optB88-vdW//rev-vdW-DF2 gives Al–Br bond cleavage (Al(CH₃CH(CH₂)CH₃)3Br* → Al(CH₃CH(CH₂)CH₃)3* + Br*) on the Al termination of γ-TiAl(110) (remark: this method puts whole depositions too far uphill) a ΔE_rxn (species adsorbed separately) of 0.26 eV.

B2GP-PLYP-D3(BJ)//ωB97X-D3(BJ) gives the gas-phase dissociation WCp2H → WCpH + Cp (remark: not checked against measurements) a bond dissociation energy at 0 K of 5.64 eV.

r²SCAN ΔSCF on r²SCAN+rVV10 geometries predicts that a surface N atom (bonded to 3 Si; 2.4 Å below the surface's top heavy atom; one of 12 alike) of Si₃N₄(101̄0) (β phase, NH₂: 4.5 nm⁻², NH: 4.5 nm⁻²) (remark: its lab check passed, but had no case like this) has an EB(N 1s) (E_vac = 0, calibrated to one experimental line) of 401.51 eV, a ΔEB(N 1s) relative to the substrate line of 0.16 eV, an initial-state contribution to the N 1s core-level shift relative to the substrate peak of 0.04 eV and a N 1s core-level shift from the substrate line (final-state part only) of 0.12 eV.

G₀W₀@r²SCAN + r²SCAN+rVV10 relaxation energies gives a gold interstitial defect (Auᵢ) in 2H-WSe₂ (remark: a lower state may be missing; spin-orbit coupling matters here, and is left out; less sure for a partly filled d or f shell; a charge may not be stable; not converged with the cell's size; not checked against measurements) a charge-state transition level (+/0) referenced to the VBM of 1.11 eV and a charge-state transition level (0/-) referenced to the VBM of 1.27 eV.

transition-state theory on HSE06-D3(BJ)//r²SCAN+rVV10 gives the reaction O-H* + Ru(EtCp)2 → O-Ru(EtCp)* + EtCpH (Ru(EtCp)2 = bis(ethylcyclopentadienyl)ruthenium) at a full inhibitor layer of bis(dimethylamino)dimethylsilane (bound by SiMe2(NMe2)2 + H* → SiC4H12N* + C2H7N; 2.1 per nm²), less one molecule per cell, on OH-terminated amorphous SiO₂ (4.1 OH nm⁻²) (1.45 nm² slab cell, gas phase at 10 Pa) (remark: not checked against measurements; one patch of a glass that a learned potential made; the reference layer relaxed to a lower form; the slab has a lower form; with estimated vibrations) an Arrhenius Ea of the reaction from the adsorbed state at 250 °C of 2.46 eV, a log10 of the rate constant from the adsorbed state in s⁻¹ at 250 °C of -12.6, a log10 kr (reverse reaction, kr in s⁻¹) at 250 °C of 7.0, an Arrhenius-form activation energy for release of the gaseous product from the surface at 250 °C of 1.20 eV, a lg(k_des/s⁻¹) for gaseous product desorption, T = 250 °C of 6.2 and a log10 of the reaction probability at 250 °C of -22.8.

PBE0-D3(BJ) on r²SCAN+rVV10 geometries predicts that the reaction Si-CH3 + H2S → Si-SH + CH4 of one molecule with one Si-CH3 bond in methylated silica glass (SiCOH) with three Si atoms for every two methyl groups (simulation cell Si₂₇C₁₈O₄₅H₅₄) (a single typical 1.83 Å bond between the attacked Si (bound to 3 O, 1 C) and the leaving C (bound to 3 H, 1 Si, angles to the bond 109°, 110°, 113°)) (remark: not checked against measurements; the glass is a bond-switching model) has a pre-reaction complex (PRC) formation energy from the free gas molecule and the empty glass host of -0.42 eV.

PBEsol gives randomly placed interstitial H atoms in NiAl (Pm-3m) (11.8 per 100 lattice sites) a DOS at EF of 0.31 states/(eV atom).

r2SCAN predicts that a Zn atom (bonded to 4 O; 2.87 Å from the defect) at an O vacancy holding two H (charge +2; as one H on metal and a hydroxyl; the missing O was bonded to 1 In, 1 Ga and 1 Zn; nearest metals Zn at 1.7 Å, Ga at 2.0 Å, In at 2.8 Å, Zn at 3.3 Å and Zn at 3.3 Å) in amorphous InGaZnO_x (In/Ga/Zn molar ratio 5/1/6) (remark: such values missed their lab check; a learned potential made the glass) has a C_Q (e²qQ/h) of ⁶⁷Zn of 29.8 MHz and an electric field gradient asymmetry parameter of 0.41.